Relaxed structures from a DFT study of H on N's site at the threading edge (a-type) dislocation in AlN (P63mc)

They can include metastable forms and reference structures, such as a clean host or a free molecule. Learned potentials proposed many of the starting structures, and made any amorphous part.

The defect in the dipole's cell (Al340HN339), relaxed in r2SCAN:
680
Lattice="26.4386 0 -0.0002 1.6211 26.9622 -0.0001 0 0 9.9566" pbc="T T T"
Al 20.129 21.615 0.044
N 6.078 8.871 1.84
N 8.925 9.111 1.82
N 18.974 0.127 1.902
N 22.232 0.131 1.899
N 15.675 0.277 1.9
N 25.553 0.298 1.894
N 2.433 0.481 1.893
N 12.358 0.473 1.897
N 5.747 0.657 1.898
N 9.04 0.705 1.903
N 17.4 2.844 1.898
N 20.613 2.793 1.895
N 23.833 2.836 1.894
N 0.669 2.978 1.893
N 14.138 2.992 1.9
N 3.981 3.162 1.896
N 10.812 3.211 1.893
N 7.355 3.385 1.907
N 19.064 5.494 1.891
N 22.206 5.481 1.89
N 15.923 5.588 1.894
N 25.37 5.551 1.891
N 2.133 5.707 1.893
N 12.765 5.761 1.885
N 5.369 5.947 1.899
N 8.548 6.441 1.887
N 17.614 8.25 1.885
N 20.65 8.182 1.883
N 23.695 8.209 1.882
N 26.721 8.333 1.88
N 14.608 8.398 1.886
N 3.248 8.545 1.874
N 11.654 8.583 1.878
N 19.173 10.926 1.878
N 22.152 10.895 1.876
N 25.121 10.994 1.876
N 16.221 11.077 1.881
N 1.613 11.199 1.875
N 13.297 11.274 1.88
N 4.505 11.465 1.865
N 10.449 11.595 1.861
N 7.429 11.672 1.851
N 20.668 13.59 1.867
N 23.608 13.646 1.87
N 17.746 13.745 1.877
N 26.521 13.86 1.875
N 14.837 13.966 1.881
N 2.993 14.102 1.872
N 11.938 14.204 1.873
N 5.939 14.287 1.867
N 8.95 14.315 1.868
N 22.115 16.277 1.864
N 19.259 16.389 1.879
N 24.995 16.504 1.869
N 16.372 16.648 1.878
N 1.471 16.751 1.874
N 4.434 16.928 1.873
N 13.446 16.853 1.878
N 7.445 17.003 1.874
N 10.463 16.976 1.875
N 23.319 19.108 1.876
N 18.062 19.284 1.889
N 26.28 19.384 1.867
N 15.053 19.501 1.881
N 2.852 19.557 1.876
N 12.028 19.631 1.882
N 5.905 19.663 1.879
N 8.972 19.688 1.881
N 20.167 21.765 1.945
N 24.309 21.906 1.887
N 16.915 22.043 1.905
N 27.519 22.118 1.889
N 13.727 22.237 1.894
N 4.256 22.265 1.886
N 7.42 22.347 1.887
N 10.571 22.337 1.889
N 22.23 24.35 1.909
N 18.837 24.525 1.9
N 25.631 24.587 1.894
N 15.514 24.747 1.899
N 2.507 24.783 1.891
N 5.777 24.938 1.892
N 12.238 24.941 1.897
N 9.014 25.01 1.895
H 20.717 18.777 2.029
Al 18.482 21.068 2.449
Al 20.46 23.535 2.443
Al 18.998 1.939 2.476
Al 22.225 1.944 2.474
Al 15.741 2.072 2.478
Al 25.5 2.089 2.475
Al 12.452 2.247 2.484
Al 2.364 2.268 2.474
Al 5.705 2.463 2.474
Al 9.05 2.53 2.478
Al 17.471 4.644 2.48
Al 20.63 4.593 2.478
Al 23.802 4.635 2.477
Al 0.571 4.767 2.477
Al 14.311 4.781 2.486
Al 3.817 4.949 2.475
Al 7.157 5.209 2.47
Al 19.111 7.289 2.481
Al 22.181 7.275 2.48
Al 25.249 7.345 2.48
Al 16.062 7.386 2.485
Al 1.849 7.493 2.481
Al 13.05 7.548 2.492
Al 4.81 7.706 2.477
Al 10.057 7.824 2.492
Al 7.583 8.05 2.454
Al 17.654 10.04 2.482
Al 20.654 9.968 2.48
Al 23.665 9.996 2.479
Al 26.65 10.125 2.478
Al 14.693 10.197 2.482
Al 3.15 10.339 2.474
Al 11.756 10.405 2.474
Al 6.033 10.626 2.47
Al 8.918 10.795 2.469
Al 19.167 12.701 2.48
Al 22.153 12.666 2.478
Al 25.124 12.776 2.476
Al 16.226 12.869 2.479
Al 1.612 12.993 2.474
Al 13.31 13.08 2.475
Al 4.519 13.241 2.473
Al 10.419 13.348 2.478
Al 7.448 13.414 2.476
Al 20.658 15.336 2.477
Al 23.625 15.407 2.471
Al 17.731 15.525 2.471
Al 26.529 15.65 2.475
Al 14.842 15.769 2.477
Al 3.005 15.888 2.474
Al 11.922 15.981 2.478
Al 5.957 16.056 2.476
Al 8.948 16.084 2.477
Al 22.069 17.967 2.527
Al 19.29 18.11 2.527
Al 24.921 18.283 2.459
Al 1.406 18.541 2.47
Al 16.465 18.451 2.464
Al 13.501 18.642 2.476
Al 4.407 18.709 2.473
Al 7.444 18.782 2.475
Al 10.485 18.758 2.476
Al 22.963 20.804 2.535
Al 26.007 21.154 2.467
Al 2.713 21.337 2.471
Al 15.267 21.283 2.472
Al 5.858 21.447 2.472
Al 12.122 21.417 2.475
Al 8.992 21.473 2.474
Al 24.005 23.688 2.464
Al 17.118 23.826 2.468
Al 27.344 23.896 2.469
Al 13.832 24.026 2.473
Al 4.178 24.05 2.47
Al 7.409 24.139 2.472
Al 10.61 24.129 2.474
Al 22.217 26.197 2.469
Al 18.913 26.323 2.466
Al 25.552 26.378 2.471
Al 15.597 26.534 2.476
Al 2.436 26.567 2.472
Al 5.744 26.732 2.472
Al 12.276 26.741 2.474
Al 9.021 26.814 2.472
Al 11.283 4.859 2.579
N 7.535 8.018 4.314
N 6.033 10.609 4.343
N 8.912 10.773 4.322
N 7.453 13.398 4.348
N 23.642 15.387 4.348
N 24.961 18.247 4.332
N 18.998 1.964 4.387
N 22.229 1.967 4.385
N 15.736 2.106 4.386
N 25.501 2.116 4.381
N 2.363 2.296 4.383
N 12.438 2.289 4.39
N 5.706 2.491 4.391
N 9.055 2.561 4.398
N 20.631 4.604 4.38
N 23.801 4.648 4.379
N 17.471 4.656 4.381
N 0.565 4.782 4.378
N 14.302 4.8 4.383
N 3.805 4.963 4.38
N 11.156 4.973 4.359
N 7.142 5.215 4.389
N 19.112 7.287 4.374
N 22.179 7.275 4.372
N 25.243 7.343 4.37
N 16.066 7.378 4.374
N 1.832 7.482 4.365
N 13.066 7.531 4.37
N 4.776 7.681 4.357
N 10.09 7.736 4.365
N 17.648 10.028 4.369
N 20.652 9.961 4.368
N 23.668 9.987 4.367
N 26.657 10.109 4.365
N 14.687 10.178 4.37
N 3.157 10.317 4.362
N 11.75 10.374 4.369
N 19.159 12.69 4.364
N 22.156 12.657 4.363
N 16.212 12.848 4.367
N 25.14 12.756 4.361
N 1.63 12.969 4.363
N 13.294 13.054 4.369
N 4.534 13.223 4.357
N 10.405 13.327 4.354
N 20.657 15.33 4.35
N 17.721 15.51 4.354
N 26.55 15.622 4.362
N 14.828 15.743 4.37
N 3.021 15.869 4.362
N 5.966 16.043 4.359
N 11.91 15.961 4.364
N 8.945 16.072 4.36
N 22.09 17.975 4.377
N 19.318 18.153 4.396
N 16.447 18.423 4.356
N 1.423 18.525 4.362
N 13.49 18.626 4.369
N 4.414 18.701 4.365
N 7.446 18.777 4.367
N 10.481 18.75 4.369
N 22.884 20.777 4.366
N 18.427 21.047 4.371
N 25.985 21.149 4.373
N 2.706 21.341 4.375
N 15.263 21.276 4.382
N 12.123 21.418 4.379
N 5.857 21.453 4.375
N 8.992 21.478 4.376
N 20.461 23.647 4.378
N 23.996 23.702 4.384
N 17.117 23.857 4.391
N 27.337 23.914 4.381
N 13.831 24.044 4.387
N 4.177 24.07 4.38
N 10.61 24.143 4.382
N 7.41 24.154 4.381
N 22.221 26.229 4.394
N 18.906 26.379 4.384
N 25.553 26.407 4.383
N 2.436 26.596 4.382
N 15.592 26.568 4.388
N 5.747 26.758 4.385
N 9.022 26.836 4.387
N 12.273 26.768 4.389
Al 12.742 5.76 4.946
Al 5.346 5.955 4.944
Al 8.513 6.512 4.927
Al 8.909 9.062 4.938
Al 23.442 19.097 4.931
Al 24.275 21.91 4.937
Al 18.971 0.157 4.963
Al 22.234 0.16 4.96
Al 15.671 0.314 4.966
Al 25.552 0.328 4.961
Al 2.432 0.51 4.962
Al 12.357 0.506 4.963
Al 5.748 0.681 4.961
Al 9.039 0.723 4.961
Al 20.614 2.809 4.963
Al 17.4 2.862 4.963
Al 23.835 2.856 4.961
Al 0.667 3.001 4.96
Al 14.138 3.015 4.959
Al 3.976 3.187 4.958
Al 10.815 3.268 4.952
Al 7.351 3.407 4.956
Al 19.066 5.498 4.964
Al 22.206 5.487 4.963
Al 15.925 5.591 4.962
Al 25.366 5.559 4.96
Al 2.121 5.714 4.955
Al 17.612 8.241 4.968
Al 20.649 8.176 4.967
Al 23.695 8.203 4.966
Al 26.72 8.322 4.964
Al 14.607 8.386 4.969
Al 3.241 8.525 4.963
Al 11.641 8.552 4.962
Al 6.072 8.848 4.951
Al 19.166 10.912 4.971
Al 22.155 10.881 4.97
Al 25.132 10.975 4.967
Al 16.209 11.057 4.969
Al 1.628 11.176 4.964
Al 13.282 11.249 4.966
Al 4.519 11.445 4.96
Al 7.436 11.647 4.958
Al 10.427 11.563 4.962
Al 20.664 13.571 4.975
Al 23.627 13.62 4.969
Al 17.727 13.723 4.969
Al 26.545 13.832 4.964
Al 14.817 13.94 4.967
Al 3.014 14.08 4.963
Al 11.917 14.178 4.967
Al 5.952 14.27 4.962
Al 8.946 14.299 4.962
Al 22.138 16.217 4.977
Al 19.237 16.338 4.972
Al 25.025 16.475 4.964
Al 16.351 16.625 4.97
Al 1.493 16.73 4.963
Al 13.43 16.833 4.969
Al 4.448 16.914 4.964
Al 7.449 16.993 4.964
Al 10.456 16.964 4.966
Al 17.972 19.293 4.977
Al 26.306 19.365 4.962
Al 15.038 19.484 4.971
Al 2.862 19.551 4.965
Al 12.024 19.624 4.969
Al 5.909 19.661 4.965
Al 8.972 19.685 4.966
Al 19.941 21.982 5.031
Al 16.897 22.071 4.975
Al 27.507 22.128 4.958
Al 13.729 22.245 4.969
Al 4.254 22.277 4.964
Al 10.573 22.344 4.966
Al 7.421 22.356 4.965
Al 22.219 24.396 4.966
Al 18.822 24.6 4.982
Al 25.623 24.616 4.962
Al 2.504 24.809 4.963
Al 15.514 24.777 4.969
Al 5.778 24.959 4.963
Al 9.016 25.025 4.963
Al 12.238 24.958 4.965
Al 20.768 18.861 5.239
N 6.078 8.87 6.818
N 8.925 9.111 6.798
N 4.506 11.464 6.843
N 10.449 11.595 6.839
N 7.429 11.672 6.829
N 23.619 13.63 6.847
N 5.94 14.287 6.845
N 8.95 14.314 6.846
N 22.144 16.22 6.828
N 19.237 16.34 6.829
N 25.019 16.482 6.85
N 23.491 19.045 6.784
N 17.953 19.291 6.839
N 19.993 21.866 6.813
N 24.368 21.916 6.826
N 18.973 0.13 6.88
N 22.23 0.131 6.879
N 15.671 0.287 6.88
N 25.553 0.299 6.872
N 2.433 0.482 6.871
N 12.356 0.477 6.875
N 5.747 0.658 6.876
N 9.039 0.706 6.881
N 17.4 2.845 6.876
N 20.613 2.794 6.873
N 23.832 2.836 6.873
N 0.669 2.978 6.872
N 14.136 2.995 6.879
N 3.982 3.163 6.874
N 10.811 3.213 6.871
N 7.355 3.385 6.885
N 19.064 5.494 6.87
N 22.206 5.481 6.868
N 15.923 5.589 6.872
N 25.37 5.551 6.869
N 2.133 5.706 6.872
N 12.764 5.762 6.864
N 5.37 5.946 6.878
N 8.548 6.441 6.866
N 17.614 8.249 6.863
N 20.65 8.181 6.862
N 23.695 8.208 6.861
N 26.722 8.33 6.859
N 14.607 8.397 6.864
N 3.248 8.544 6.852
N 11.653 8.583 6.856
N 19.172 10.925 6.856
N 22.153 10.892 6.854
N 25.124 10.988 6.854
N 16.219 11.073 6.859
N 1.615 11.195 6.853
N 13.296 11.273 6.858
N 20.668 13.588 6.85
N 17.738 13.736 6.854
N 26.529 13.849 6.852
N 14.834 13.963 6.859
N 2.996 14.099 6.85
N 11.936 14.202 6.851
N 16.364 16.645 6.863
N 1.483 16.747 6.853
N 4.44 16.928 6.851
N 13.44 16.852 6.856
N 7.447 17.003 6.852
N 10.461 16.976 6.854
N 26.333 19.379 6.852
N 15.02 19.499 6.859
N 2.874 19.559 6.853
N 12.016 19.632 6.859
N 5.911 19.664 6.856
N 8.97 19.689 6.858
N 16.876 22.055 6.862
N 27.539 22.124 6.853
N 13.716 22.24 6.867
N 4.263 22.268 6.861
N 7.421 22.349 6.864
N 10.568 22.338 6.866
N 22.226 24.342 6.892
N 18.82 24.557 6.893
N 25.633 24.588 6.873
N 2.51 24.786 6.868
N 15.507 24.754 6.875
N 5.778 24.94 6.869
N 12.236 24.943 6.874
N 9.014 25.011 6.872
N 20.759 18.956 7.035
Al 7.157 5.209 7.448
Al 7.583 8.05 7.432
Al 6.034 10.625 7.448
Al 8.918 10.794 7.447
Al 19.206 18.085 7.448
Al 26.053 21.155 7.448
Al 2.726 21.339 7.446
Al 5.862 21.448 7.449
Al 24.011 23.673 7.449
Al 27.35 23.897 7.445
Al 4.181 24.052 7.448
Al 7.41 24.139 7.45
Al 25.552 26.377 7.45
Al 2.437 26.568 7.45
Al 5.745 26.733 7.449
Al 18.999 1.94 7.455
Al 22.224 1.943 7.453
Al 15.74 2.077 7.459
Al 25.5 2.089 7.453
Al 12.45 2.249 7.463
Al 2.365 2.269 7.453
Al 5.705 2.464 7.452
Al 9.05 2.531 7.456
Al 17.471 4.645 7.459
Al 20.63 4.593 7.456
Al 23.801 4.634 7.455
Al 0.571 4.766 7.455
Al 14.31 4.782 7.465
Al 3.817 4.949 7.453
Al 19.111 7.288 7.46
Al 22.181 7.274 7.458
Al 25.249 7.344 7.458
Al 16.062 7.385 7.463
Al 1.85 7.492 7.459
Al 13.049 7.548 7.471
Al 4.811 7.705 7.456
Al 10.057 7.824 7.471
Al 17.654 10.039 7.46
Al 20.654 9.967 7.459
Al 23.666 9.994 7.458
Al 26.652 10.121 7.457
Al 14.692 10.195 7.461
Al 3.151 10.336 7.452
Al 11.756 10.404 7.452
Al 19.166 12.701 7.459
Al 22.155 12.665 7.458
Al 25.132 12.766 7.457
Al 16.222 12.863 7.459
Al 1.618 12.986 7.453
Al 13.307 13.078 7.455
Al 4.522 13.239 7.452
Al 10.418 13.347 7.456
Al 7.449 13.414 7.454
Al 20.66 15.343 7.466
Al 23.645 15.384 7.465
Al 17.722 15.511 7.466
Al 26.548 15.633 7.453
Al 14.835 15.765 7.457
Al 3.014 15.884 7.453
Al 11.918 15.979 7.457
Al 5.961 16.054 7.455
Al 8.948 16.083 7.456
Al 22.196 17.932 7.457
Al 25.002 18.253 7.468
Al 1.442 18.537 7.453
Al 16.422 18.451 7.471
Al 13.482 18.64 7.458
Al 4.42 18.708 7.453
Al 7.447 18.782 7.454
Al 10.479 18.758 7.455
Al 23.182 20.697 7.5
Al 18.41 21.062 7.457
Al 15.246 21.283 7.454
Al 12.115 21.418 7.452
Al 8.991 21.474 7.451
Al 20.439 23.532 7.477
Al 17.105 23.829 7.454
Al 13.828 24.027 7.452
Al 10.609 24.13 7.452
Al 22.215 26.192 7.452
Al 18.908 26.337 7.465
Al 15.595 26.538 7.456
Al 12.275 26.742 7.452
Al 9.021 26.814 7.45
Al 11.282 4.861 7.557
Al 20.761 19.305 9.155
N 11.157 4.972 9.338
N 25.243 7.342 9.348
N 1.832 7.482 9.344
N 13.066 7.53 9.349
N 4.776 7.681 9.335
N 10.09 7.736 9.343
N 7.536 8.018 9.293
N 17.649 10.028 9.348
N 20.653 9.96 9.347
N 23.667 9.988 9.345
N 26.655 10.11 9.344
N 14.688 10.177 9.348
N 3.156 10.317 9.341
N 11.751 10.373 9.348
N 6.033 10.609 9.321
N 8.912 10.773 9.301
N 19.161 12.691 9.343
N 22.155 12.659 9.341
N 16.215 12.848 9.347
N 25.135 12.76 9.343
N 1.63 12.968 9.342
N 13.295 13.054 9.348
N 4.533 13.223 9.335
N 10.406 13.327 9.332
N 7.453 13.398 9.326
N 20.656 15.342 9.34
N 23.625 15.398 9.344
N 26.551 15.617 9.341
N 14.829 15.741 9.348
N 3.021 15.868 9.341
N 5.966 16.042 9.338
N 11.91 15.961 9.343
N 8.946 16.071 9.339
N 22.106 17.998 9.303
N 19.278 18.119 9.298
N 1.431 18.523 9.345
N 4.418 18.701 9.346
N 7.446 18.777 9.346
N 10.479 18.75 9.348
N 23.123 20.744 9.271
N 18.997 1.954 9.366
N 22.227 1.961 9.364
N 15.74 2.094 9.367
N 25.501 2.116 9.36
N 2.363 2.297 9.361
N 12.439 2.289 9.369
N 5.706 2.492 9.369
N 9.055 2.562 9.376
N 20.631 4.601 9.358
N 23.8 4.647 9.357
N 17.472 4.652 9.36
N 0.565 4.782 9.356
N 14.304 4.796 9.361
N 3.805 4.963 9.358
N 7.142 5.215 9.367
N 19.112 7.286 9.352
N 22.179 7.274 9.351
N 16.066 7.377 9.353
N 17.733 15.509 9.351
N 24.966 18.242 9.353
N 16.44 18.427 9.364
N 13.486 18.626 9.352
N 18.303 21.058 9.362
N 26.054 21.163 9.356
N 2.726 21.344 9.353
N 15.225 21.285 9.364
N 12.111 21.42 9.358
N 5.862 21.454 9.353
N 8.99 21.478 9.354
N 20.479 23.524 9.398
N 24.02 23.693 9.366
N 17.099 23.856 9.37
N 27.35 23.92 9.36
N 13.824 24.048 9.366
N 4.181 24.072 9.359
N 10.608 24.144 9.361
N 7.411 24.155 9.36
N 22.219 26.208 9.373
N 18.915 26.34 9.377
N 25.556 26.409 9.362
N 2.438 26.599 9.36
N 15.59 26.568 9.367
N 5.747 26.76 9.363
N 9.022 26.837 9.365
N 12.272 26.769 9.368
Al 18.971 0.139 9.941
Al 22.231 0.15 9.937
Al 15.679 0.293 9.944
Al 25.554 0.329 9.939
Al 2.433 0.512 9.94
Al 12.358 0.505 9.942
Al 5.748 0.682 9.939
Al 9.039 0.724 9.939
Al 20.613 2.804 9.941
Al 17.402 2.856 9.942
Al 23.833 2.854 9.938
Al 0.667 3.002 9.938
Al 14.141 3.009 9.937
Al 3.977 3.187 9.936
Al 10.816 3.267 9.93
Al 7.351 3.408 9.935
Al 19.066 5.496 9.943
Al 22.205 5.486 9.941
Al 15.926 5.59 9.941
Al 25.365 5.559 9.938
Al 2.121 5.715 9.933
Al 12.743 5.758 9.924
Al 5.346 5.956 9.922
Al 8.513 6.512 9.905
Al 17.613 8.241 9.946
Al 20.649 8.176 9.946
Al 23.694 8.203 9.944
Al 26.719 8.322 9.943
Al 14.608 8.385 9.947
Al 3.241 8.526 9.941
Al 11.642 8.552 9.94
Al 6.072 8.848 9.929
Al 8.909 9.061 9.917
Al 19.167 10.914 9.948
Al 22.154 10.884 9.947
Al 25.13 10.978 9.946
Al 16.21 11.057 9.948
Al 1.627 11.176 9.943
Al 13.283 11.249 9.945
Al 4.519 11.445 9.939
Al 7.436 11.646 9.936
Al 10.427 11.563 9.941
Al 20.665 13.583 9.947
Al 23.618 13.631 9.948
Al 17.732 13.727 9.948
Al 26.543 13.831 9.945
Al 14.819 13.941 9.946
Al 3.013 14.079 9.942
Al 11.918 14.178 9.945
Al 5.952 14.269 9.941
Al 8.947 14.299 9.941
Al 22.115 16.289 9.944
Al 19.253 16.397 9.942
Al 25.022 16.47 9.944
Al 16.357 16.627 9.944
Al 1.491 16.729 9.942
Al 13.432 16.834 9.947
Al 4.447 16.914 9.944
Al 7.449 16.993 9.943
Al 10.457 16.964 9.945
Al 18.024 19.285 9.95
Al 26.31 19.374 9.936
Al 15.038 19.493 9.949
Al 2.866 19.553 9.945
Al 12.022 19.626 9.948
Al 5.91 19.661 9.945
Al 8.971 19.686 9.946
Al 24.346 21.905 9.925
Al 27.539 22.137 9.946
Al 13.714 22.249 9.949
Al 4.263 22.279 9.944
Al 10.568 22.345 9.945
Al 7.422 22.357 9.944
Al 22.213 24.354 9.934
Al 18.851 24.511 9.943
Al 25.631 24.618 9.937
Al 2.509 24.814 9.941
Al 15.514 24.775 9.945
Al 5.78 24.961 9.942
Al 9.015 25.026 9.942
Al 12.236 24.961 9.944
Al 23.406 19.087 9.952
Al 16.873 22.068 9.954
